Simulation summary

WCuAl4 (Cmme, no. 67), (110) slab, slab thickness = 4.5 Å
functional: GGA-PBEsol
electron work function: 4.37 eV

PtGe2 (Pnnm, no. 58), (100) slab, slab thickness = 8.6 Å
functional: rSCAN
electron work function: 4.97 eV

YGa2, (11-20) thin film, roughly 13 Å in thickness, outermost Ga sites occupied by Pb
functional: GGA-PBE
electron work function: 3.92 eV

ordered Ba0.75Sr0.25 (Fm-3m, no. 225), (110) slab, slab thickness = 6.8 Å
functional: PBE+D3(BJ)
electron work function: 2.43 eV

NbMn (R-3m), (10-10) surface, 4.3 Å film
functional: GGA-PBE
remark: doubtful
electron work function: 3.94 eV

L10 PdAu (P4/mmm), (110) surface, 10.0 Å film
functional: r²SCAN
electron work function: 5.33 eV

TiTa (Cmmm, no. 65), (100) slab, slab thickness = 4.9 Å
functional: GGA-PBE
electron work function: 3.57 eV

Ta (Im-3m, no. 229), (110) slab, slab thickness = 7.0 Å
functional: GGA-PBEsol
electron work function: 4.89 eV
observed: work function = 4.8 eV (single crystal, (110) face, linear temperature fit extrapolated to 0 K, thermionic emission)

tetragonal GeAs, (100) slab, slab thickness = 9.3 Å
functional: GGA-PBE
electron work function: 4.80 eV

AgCoAl (I4mm, no. 107), (110) slab, slab thickness = 6.1 Å
functional: r²SCAN
electron work function: 4.67 eV

TaNbCN (R-3m, no. 166), (11-20) slab, slab thickness = 7.8 Å
functional: GGA-PBEsol
electron work function: 3.97 eV

Ta2SSe3 (Pm), sheet, 2 layers
functional: rev-vdW-DF2
remark: doubtful
electron work function: 5.75 eV

Zr2TaC3 (P-3m1, no. 164), (10-10) slab, slab thickness = 11.2 Å
functional: LDA
electron work function: 3.83 eV

Ru3Rh (Cmcm), (001) surface, 6.5 Å film
functional: GGA-PBE
electron work function: 5.08 eV

HgIn, (11-20) thin film, roughly 7 Å in thickness, outermost Hg sites occupied by Ag
functional: LDA
electron work function: 4.40 eV

NbPt2 (Immm), (001) surface, 8.5 Å film
functional: GGA-PBEsol
electron work function: 5.29 eV

Sc2Ni2Sn (P4/mbm, no. 127), (100) slab, slab thickness = 10.5 Å
functional: r²SCAN
electron work function: 3.16 eV

TaPtS3Se (Pm, no. 6), free-standing 2D crystal, 2L
functional: LDA
electron work function: 5.19 eV

B2 CoAl (Pm-3m), (110) surface, 16.2 Å film
functional: GGA-PBEsol
electron work function: 4.88 eV

ordered W0.5Mo0.5GeSi (P4mm, no. 99), (110) slab, slab thickness = 4.6 Å
functional: r²SCAN
electron work function: 4.60 eV

D022 TiAl3, (100) slab, slab thickness = 3.8 Å
functional: GGA-PBEsol
electron work function: 4.30 eV

PtPdGe2 (Pmc21, no. 26), (010) slab, slab thickness = 12.3 Å
functional: r²SCAN
electron work function: 4.74 eV

TiIrO4, (100) film, about 10 Å thick ({110} on the underlying tetragonal axes)
functional: RPBE
electron work function: 5.67 eV

RuNiGeSi (P21, no. 4), (001) slab, slab thickness = 4.8 Å
functional: GGA-PBE
electron work function: 4.78 eV

RuPt (P-6m2, no. 187), (11-20) slab, slab thickness = 6.8 Å
functional: GGA-PBEsol
electron work function: 5.11 eV

TiSe, (001) thin film, slab thickness of about 9 Å
functional: HSEsol
remark: doubtful: this k-mesh is coarse for a metal
electron work function: 3.96 eV

VGe2Sb (R3m, no. 160), (11-20) slab, slab thickness = 5.4 Å
functional: GGA-PBEsol
electron work function: 4.30 eV

CuAlSe2 (Amm2), sheet, 3 layers
functional: LDA+SOC
remark: doubtful
electron work function: 4.72 eV

Li2AgSn2, (001) thin film, ~10 Å thick, indexed on the ordered crystal's axes
functional: r²SCAN
electron work function: 4.03 eV

NbNi2Al (Fm-3m), (110) surface, 4.2 Å film
functional: r²SCAN
electron work function: 4.54 eV

Pt2Mo-type VNi2, (010) slab, slab thickness = 8.9 Å
functional: GGA-PBEsol
electron work function: 4.59 eV

ZrSnSe4 (P2/m, no. 10), free-standing 2D crystal, 2L
functional: LDA
electron work function: 6.02 eV